Calculated properties

crystal & symmetry & functional & reflectance at 450 nm [%] & reflectance at 550 nm [%] & reflectance at 633 nm [%] & reflectance at 650 nm [%] \\
\hline
HfTiC & #12 & r²SCAN & 37 & 44 & 49 & 49 \\
CaPt2Zn4 & P42/mnm & r²SCAN & 48 & 59 & 63 & 62 \\
Hf2NiZn & P4/mmm & r²SCAN & 48 & 48 & 48 & 48 \\
Sr2Pt3InGe4 & P-4m2 & r²SCAN & 47 & 49 & 48 & 50 \\
CaIr$_2$Al$_4$ & #62 & r²SCAN & 56 & 58 & 65 & 66 \\
CaSn2Se4 & Cmcm & r2SCAN+rVV10 & 41 & 32 & 31 & 31 \\
YCu$_2$Al$_9$ & #141 & r²SCAN & 74 & 77 & 78 & 78 \\
MgIr$_2$Al$_2$ & #127 & r²SCAN & 52 & 57 & 58 & 58 \\
YAg3Al2 & Cmcm & r²SCAN & 53 & 56 & 57 & 58 \\
NiBi2 & Pnma & r2SCAN+rVV10 & 58 & 60 & 62 & 62 \\
La3Pd2Ag3 & Cmcm & r²SCAN & 42 & 50 & 51 & 51 \\
ScHf2Co3 & P4/mmm & r²SCAN & 50 & 44 & 41 & 41 \\